Task: estimate the PET-OMat-S (machine-learned potential) result for Cd incorporated on the Ag sublattice (Cd_Ag) in tetragonal Sr3CaAg4 [#123] (on 1 of 16 sublattice sites).
Answer: ΔE_sub 0.05 eV

Q: What does DFT-r2SCAN give for a (1 0 0)-oriented monoclinic In3P2As surface [#5] (18.9 Å thick layer)?
A: The EA is 4.17 eV.

Task: estimate the WC result for a neutral Se vacancy (V_Se) (site 2 of 4) in monoclinic MgPbSn4Se6 [#10] (24-atom supercell, referenced to the pure elements) (remark: doubtful: it includes the strain energy of another functional's geometry).
Answer: formation energy 2.53 eV

Task: estimate the r²SCAN+rVV10 result for P incorporated on the C sublattice (P_C) (site 1 of 5) in rhombohedral WSi4C5 [#160] (dopant: P, 20%) (remark: doubtful: the average over energy may be far from the value at the Fermi level itself, and can even change the other way).
Answer: mean density of states in a window of roughly ±0.4 eV centred on EF 0.174 states/eV per atom

Task: estimate the PET-OMat-S+D3(BJ) (machine-learned potential) result for Bi incorporated on the Sn sublattice (Bi_Sn) (site 3 of 3) in monoclinic Sn4S4Se3Te [#8] (on 1 of 8 sublattice sites).
Answer: ΔE_sub 0.75 eV

Task: estimate the r²SCAN+rVV10 result for hexagonal La3CoGaS7 [#173].
Answer: maximum spin magnetic moment on a single atom 2.484 Bohr magnetons

Q: What does DFT-HSE06 give for Cr incorporated on the Al sublattice (Cr_Al) in ZnAl2O4 spinel (on 1 of 8 sublattice sites)?
A: The ΔE_sub is 1.96 eV.

Task: estimate the DFT-HSE06 result for a neutral P vacancy (site 5 of 5) in Ga6AlP5As2 [Cm] (42-atom cell, from the pure elements).
Answer: formation energy 4.35 eV

Task: estimate the DD-r²SCANH result for a neutral K vacancy (14-fold site) in K5AgO2Cl2 [Cmmm] (30-atom cell).
Answer: calculated largest spacing between adjacent energy levels near the Fermi level 2.814 eV, total magnetic moment per cell 1 Bohr magnetons and maximum spin magnetic moment on a single atom 0.335 Bohr magnetons

Q: What does N12 give for a neutral interstitial N atom (N_i) in monoclinic LaPd6Cu6 [#12] (26-atom supercell)?
A: The mean density of states in a window of roughly ±0.4 eV centred on EF is 0.402 states/eV per atom.

Task: estimate the DFT-r2SCAN result for a neutral interstitial N atom (N_i) in tetragonal Ca2ScPd4Ge3 [#115] (30-atom supercell, referenced to the pure elements).
Answer: formation energy -0.08 eV

Q: What does PET-OMAD-S (machine-learned potential) give for orthorhombic VMo2 [#63]?
A: The E_form is -0.11 eV atom⁻¹.

Q: What does DFT-HSE06 give for Fe incorporated on the Ag sublattice (Fe_Ag) (3-fold site) in trigonal Ag5Pb2O6 [#162] (on 1 of 10 sublattice sites) (remark: doubtful: it includes the strain energy of another functional's geometry)?
A: The ΔE_sub is -2.57 eV.

Q: What does DFT-r2SCAN give for a neutral As vacancy (V_As) (6-fold site) in hexagonal ScRh6As4 [#187] (33-atom supercell, referenced to the pure elements)?
A: The formation energy is 2.42 eV.

Q: What does DFT-HSE06 give for a (11-20)-oriented trigonal CsYSnCl6 surface [#149] (7.2 Å thick layer)?
A: The EA is 2.36 eV.

Q: What does DFT-r2SCAN give for a neutral Sc vacancy (site 1 of 2) in Sc3FeC3 [Cmcm] (28-atom cell, from the pure elements) (remark: doubtful: it includes the strain energy of another functional's geometry)?
A: The formation energy is 4.49 eV.

Task: estimate the PET-MAD-S 1.6 (machine-learned potential) result for tetragonal Ca7PbO4Po4 [#121].
Answer: cell volume per atom 24.4 Å^3/atom

Q: What does DFT-r2SCAN give for a neutral As vacancy (V_As) (site 2 of 4) in monoclinic Ga6NPAs4 [#8] (36-atom supercell)?
A: The average outward breathing displacement of the defect's nearest neighbours is -0.184 angstrom and the largest displacement of a host atom is 0.706 angstrom.

Task: estimate the BLYP result for a neutral Si vacancy (V_Si) (site 1 of 2) in rhombohedral Sn3Si4Ge7 [#146] (28-atom supercell).
Answer: calculated HOMO-LUMO energy gap ΔEHL 0.000 eV

Q: What does DFT (LDA) give for an isolated sheet of monoclinic TaGaOCl4 [#5] (1 monolayer)?
A: The calculated Eg is 1.84 eV.

Q: What does DFT-r2SCAN give for a (110) thin film of Ti3WIr2 (approximately 9 Å thick, {110} in cubic notation, with rhodium replacing the outermost iridium)?
A: The mean density of states in a window of roughly ±0.2 eV centred on EF is 0.863 states/eV per atom.

Task: estimate the SOGGA result for Sn incorporated on the Pt sublattice (Sn_Pt) in L12 Pt3In (on 1 of 24 sublattice sites).
Answer: mean density of states in a window of roughly ±0.4 eV centred on EF 0.510 states/eV per atom

Task: estimate the DFT-HSE06 result for a (1 1 0)-oriented tetragonal MnRh5In4 surface [#123] (6.7 Å thick layer).
Answer: vacuum work function 4.48 eV

Task: estimate the LAK result for monoclinic Sc3RhGaAl2SnGe [#6].
Answer: mean density of states in a window of roughly ±0.4 eV centred on EF 0.328 states/eV per atom

Task: estimate the DD-r²SCANH result for P incorporated on the O sublattice (P_O) (site 7 of 8) in monoclinic AgNb3O8 [#8] (on 1 of 24 sublattice sites) (remark: doubtful).
Answer: calculated largest spacing between adjacent energy levels near the Fermi level 1.780 eV

Q: What does DFT-r2SCAN give for a (0 0 1)-oriented monoclinic TiIrZn2 surface [#11] (10.0 Å thick layer)?
A: The mean density of states in a window of roughly ±0.2 eV centred on EF is 0.441 states/eV per atom.

Task: estimate the DFT-PBEsol result for orthorhombic LaAuCu2 [#63].
Answer: calculated Eg 0.00 eV

Q: What does HSEsol give for CaLa2Cu2O6 [I4/mmm]?
A: The mean density of states in a window of roughly ±0.4 eV centred on EF is 0.116 states/eV per atom.

Task: estimate the MS-B86bl result for tetragonal MgLaSn [#139] (remark: doubtful: the average over energy may be far from the value at the Fermi level itself, and can even change the other way).
Answer: mean density of states in a window of roughly ±0.4 eV centred on EF 0.499 states/eV per atom

Task: estimate the DFT-PBEsol result for neutral antisite Al on the Si sublattice (Al_Si) in trigonal LaAl2Si2 [#164] (45-atom supercell).
Answer: mean density of states in a window of roughly ±0.4 eV centred on EF 0.346 states/eV per atom

Task: estimate the vdW-DF2 result for Ga incorporated on the Hg sublattice (Ga_Hg) (site 3 of 3) in monoclinic CdHg3ZnS5 [#8] (on 1 of 9 sublattice sites).
Answer: calculated HOMO-LUMO energy gap ΔEHL 0.000 eV

Task: estimate the DFT-r2SCAN result for tetragonal Sc2HfIn3 [#123].
Answer: cell volume per atom 21.9 Å^3/atom